A (100)-oriented surface of ScMnSi in P4/nmm (5.6-Å-thick slab) was studied in SevenNet-l3i5 (machine-learned potential), where its surface energy per unit area equals 1.93 J m-2.
Within PBEsol, a neutral As monovacancy (next to 2 B and 2 Ga) in InGa4BAs6 in P-4m2 (calculated in a cell of 24 atoms) (remark: doubtful: the cell isn't fully relaxed) is found to have a net spin magnetic moment per cell of 0.000 μB and a max. atomic spin moment m_s of 0.000 μB.